Simulation summary

- monoclinic HfO2 (P21/c), Y on Hf's site next to interstitial F, in its lowest form at each charge: DD-r2SCAN (remark: not checked against measurements) Ω_rel for q = -2 with EF at the valence-band maximum 12.0 Å^3, relaxation volume for q = -2, EF at the CBM 9.5 Å^3, slope of defect formation energy vs. (001) biaxial tensile strain, charge state -2, Fermi level at VBM -130 meV/%, formation energy change per unit tensile strain under [100] uniaxial stress, q = -2, EF at the valence band maximum -99 meV/%
- 4H-carborundum, vanadium incorporated on the silicon sublattice adjacent to a carbon vacancy, ground-state configuration in each charge state: DD-r2SCAN (remark: the spin is unsure; not checked against measurements) relaxation volume of the defect with charge 0 -0.5 Å^3, strain derivative of the formation energy in charge state 0 under tensile biaxial strain in the (001) plane -87 meV/%, strain derivative of the defect formation energy for uniaxial stress along [100] (tensile strain positive), charge state 0, minimum over defect orientations -68 meV/%, maximum ∂E_form/∂ε over orientations, uniaxial tension along [100] with lateral relaxation, charge state 0 31 meV/%
- aluminium nitride, nearest-neighbor Ga(Al)–Nᵢ pair, ground-state configuration in each charge state: r²SCAN (remark: not checked against measurements) Ω_rel for q = +2 with EF at the valence-band maximum 14.5 Å^3, relaxation volume for q = +2, EF at the CBM 28.0 Å^3, slope of defect formation energy vs. (001) biaxial tensile strain, charge state +2, Fermi level at VBM -48 meV/%, dE_f/dε for uniaxial stress ∥ [100] (ε > 0 in tension, q = +2, EF = E_VBM, min. over orientations) -27 meV/%, upper limit over orientations of the formation energy vs. tensile strain slope, uniaxial stress along [100], charge +2, Fermi energy at the valence band edge -6 meV/%
- gallium(III) arsenide, nearest-neighbor Be(Ga)–Te(As) pair, ground-state configuration in each charge state: HSE relaxation volume of the defect with charge 0 -1.1 Å^3, strain derivative of the formation energy in charge state 0 under tensile biaxial strain in the (001) plane 6 meV/%, strain derivative of the defect formation energy for uniaxial stress along [110] (tensile strain positive), charge state 0, minimum over defect orientations 2 meV/%, maximum ∂E_form/∂ε over orientations, uniaxial tension along [110] with lateral relaxation, charge state 0 4 meV/%
- bixbyite yttrium(III) oxide, nearest-neighbor Be(Y)–V(Y) pair, in the lowest-energy configuration along its migration path: HSE (remark: the pair may not be bound; a rival form or path lies close; not checked against measurements) Ω_rel for q = -4 with EF at the valence-band maximum 10.3 Å^3, relaxation volume for q = -4, EF at the CBM -8.2 Å^3
- monoclinic zirconium oxide, nearest-neighbor Sr(Zr)–V(O) pair, ground-state configuration in each charge state: HSE (remark: not checked against measurements) relaxation volume of the defect with charge 0 8.2 Å^3, strain derivative of the formation energy in charge state 0 under tensile biaxial strain in the (001) plane -146 meV/%, formation energy change per unit tensile strain under [100] uniaxial stress, defect charge 0 -38 meV/%
- zinc(II) selenide, point defect Cu(Zn), ground-state configuration in each charge state: r²SCAN (remark: not checked against measurements) Ω_rel for q = -1 with EF at the valence-band maximum -5.4 Å^3, relaxation volume for q = -1, EF at the CBM -15.9 Å^3, slope of defect formation energy vs. (001) biaxial tensile strain, charge state -1, Fermi level at VBM 18 meV/%, formation energy change per unit tensile strain under [110] uniaxial stress, q = -1, EF at the valence band maximum 9 meV/%
- β-gallia (C2/m), point defect Cd(Ga), ground-state configuration in each charge state: DD-r2SCAN (remark: not checked against measurements) Ω_rel for q = +1 with EF at the valence-band maximum 11.3 Å^3, relaxation volume for q = +1, EF at the CBM 18.5 Å^3
- diamond-cubic Ge (Fd-3m), Sb on Ge's site next to a vacancy of Ge, in its lowest form at each charge: DD-r2SCAN relaxation volume of the defect with charge 0 -8.0 Å^3, lower bound over defect orientations of the formation energy change per unit tensile biaxial strain in the (001) plane, defect charge 0 8 meV/%, upper bound over defect orientations of the formation energy change per unit tensile biaxial strain in the (001) plane, defect charge 0 128 meV/%, strain derivative of the defect formation energy for uniaxial stress along [110] (tensile strain positive), charge state 0, minimum over defect orientations -13 meV/%, maximum ∂E_form/∂ε over orientations, uniaxial tension along [110] with lateral relaxation, charge state 0 125 meV/%
- zinc(II) oxide, nearest-neighbor Li(Zn)–Li(Zn) pair, ground-state configuration in each charge state: HSE (remark: not checked against measurements) Ω_rel for q = -1 with EF at the valence-band maximum -3.0 Å^3, relaxation volume for q = -1, EF at the CBM -5.6 Å^3, slope of defect formation energy vs. (001) biaxial tensile strain, charge state -1, Fermi level at VBM 37 meV/%, dE_f/dε for uniaxial stress ∥ [100] (ε > 0 in tension, q = -1, EF = E_VBM, min. over orientations) 9 meV/%, upper limit over orientations of the formation energy vs. tensile strain slope, uniaxial stress along [100], charge -1, Fermi energy at the valence band edge 13 meV/%
- HfZrO4 (Pc), La on Zr's site next to Sc on Hf's site, an ordered alloy, in its lowest form at each charge: HSE (remark: not checked against measurements) relaxation volume of the defect with charge 0 13.2 Å^3, strain derivative of the formation energy in charge state 0 under tensile biaxial strain in the (001) plane -189 meV/%, formation energy change per unit tensile strain under [100] uniaxial stress, defect charge 0 -75 meV/%
- rutile stannic oxide (P4₂/mnm), nearest-neighbor Hf(Sn)–V(Sn) pair, in the lowest-energy configuration along its migration path: HSE (remark: depends on the cell's size; not checked against measurements) Ω_rel for q = -4 with EF at the valence-band maximum 14.6 Å^3, relaxation volume for q = -4, EF at the CBM -20.6 Å^3
- c-indium sesquioxide, nearest-neighbor N(O)–Ti(In) pair, ground-state configuration in each charge state: HSE (remark: not checked against measurements) relaxation volume of the defect with charge 0 -6.6 Å^3, lower bound over defect orientations of the formation energy change per unit tensile biaxial strain in the (001) plane, defect charge 0 63 meV/%, upper bound over defect orientations of the formation energy change per unit tensile biaxial strain in the (001) plane, defect charge 0 77 meV/%, strain derivative of the defect formation energy for uniaxial stress along [110] (tensile strain positive), charge state 0, minimum over defect orientations 17 meV/%, maximum ∂E_form/∂ε over orientations, uniaxial tension along [110] with lateral relaxation, charge state 0 29 meV/%
- carbon (Fd-3m), nearest-neighbor S(C)–S(C) pair, ground-state configuration in each charge state: r²SCAN Ω_rel for q = +1 with EF at the valence-band maximum 15.8 Å^3, relaxation volume for q = +1, EF at the CBM 16.6 Å^3, lower bound over defect orientations of the formation energy change per unit tensile biaxial strain in the (001) plane, charge +1, Fermi level at VBM -963 meV/%, (dE_f/dε_∥)_max over orientations, (001) biaxial strain, tension positive, q = +1, EF = E_VBM -710 meV/%, dE_f/dε for uniaxial stress ∥ [110] (ε > 0 in tension, q = +1, EF = E_VBM, min. over orientations) -668 meV/%, upper limit over orientations of the formation energy vs. tensile strain slope, uniaxial stress along [110], charge +1, Fermi energy at the valence band edge -283 meV/%